Computed values

free-standing (111) slab of monoclinic (P21/c) Hf0.5Zr0.5O2 with 5 cation layers, layer-by-layer Hf/Zr alternation, 2 O per surface exchanged for F (2 F per O) in a 49 Å² cell by r²SCAN+rVV10 (remark: not checked against measurements) → mean bond length of F bound to 1 cation (at the face with the higher vacuum level) 1.91 Å, mean Bader charge of F bound to 1 cation (at the face with the higher vacuum level) -0.69 e, average bond length of 2-fold coordinated F at the surface with the higher vacuum level 2.13 Å, mean atoms-in-molecules (AIM) charge per F atom bonded to 2 cations at the face whose vacuum level lies higher -0.76 e, average bond length of 3-fold coordinated O at the surface with the higher vacuum level 2.12 Å, mean atoms-in-molecules (AIM) charge per O atom bonded to 3 cations at the face whose vacuum level lies higher -1.29 e
a free-standing (001) film of 6 cation layers cut from polar orthorhombic (Pca21) HfO2, polar axis c, 1×2 cell, with 3 × (F⁻ added on the positive face and O replaced by F on the negative face) per 52 Å² cell by r²SCAN+rVV10 (remark: not checked against measurements; it may have no barrier to the lower form; only metastable) → mean bond length of F bound to 1 cation (at the polarization's negative face) 1.92 Å, mean Bader charge of F bound to 1 cation (at the polarization's negative face) -0.70 e, mean cation–F bond length for 2-coordinate F on the negatively polarized surface 2.16 Å, average partial charge (Bader) of F with cation coordination number 2 at the negative polar surface -0.75 e, mean cation–O bond length for 2-coordinate O on the negatively polarized surface 1.98 Å, average partial charge (Bader) of O with cation coordination number 2 at the negative polar surface -1.23 e
substrate-free ZrO2 film with a thickness of 4 cation layers, cut parallel to the (100) plane of the polar Pca21 crystal, top and bottom surfaces each losing 2 O per 26 Å² cell and gaining 2 F per O lost, polar direction c by r²SCAN+rVV10 (remark: not checked against measurements) → average bond length d_avg of F at the surface (cation coordination number 1) 1.90 Å, average partial charge (Bader) on surface F attached to 1 cation -0.66 e, average surface M–F_2c bond length 2.11 Å, average Bader charge of surface F_2c -0.74 e, average surface M–O_3c bond length 2.13 Å, average Bader charge of surface O_3c -1.33 e